Au in bcc Mo at the Σ = 3 symmetric tilt boundary, GB plane (111), rotation axis [1-10], substituting on the most compressed Mo site, one solute atom per 0.69 nm² by r2SCAN (remark: this method missed its lab check) -> segregation energy relative to a substitutional site in bulk Mo (negative = favorable segregation) -1.04 eV